compound & symmetry & system & functional & calculated band gap E_g [eV] \\
\hline
InGa5SbAs5 & P3m1 & +2% biaxial strain in (0001), no Poisson relaxation & DFT-PBEsol & 0.00 \\
CoCuIn & P3m1 & +1% biaxial strain in the (0001) plane, other dimensions held & DFT-PBE & 0.00 \\